Calculated properties

## monoclinic Cu$_{2}$ZnSiTeS$_{3}$ (space group Cm)
DFT-r2SCAN results
quadrupole coupling size (Zn): 8.16 MHz
highest NQR line (Zn): 2.38 MHz
field gradient Vzz (Si): -0.22 ×10²¹ V/m²
field gradient's asymmetry (Si): 0.61
field gradient Vzz (Te): 40.6 ×10²¹ V/m²
field gradient's asymmetry (Te): 0.59

## monoclinic PdP$_{4}$ (space group P2$_{1}$/c)
DFT-r2SCAN results
elastic constant (C11): 165 GPa
elastic constant (C12): 68.2 GPa
elastic constant (C13): 71.8 GPa
elastic constant (C22): 143 GPa
elastic constant (C23): 73.7 GPa
elastic constant (C33): 139 GPa

## rhombohedral Ni$_{3}$ZnGa$_{3}$ (space group R$\bar{3}$m)
DFT-r2SCAN results
colour CIELAB (L*): 72
colour CIELAB (a*): 2
colour CIELAB (b*): 1
colour CIELAB (C*): 3

## monoclinic InGaBr$_{2}$ (space group P2$_{1}$/m)
r2SCAN+rVV10 shifted to the HSE06 gap results
refractive index at long wavelengths: 2.73
electronic permittivity: 7.43
refractive index at 589 nm: 3.16
birefringence at long wavelengths: 0.234
birefringence at 589 nm: 0.435
onset of direct absorption at 1 per μm: 1.79 eV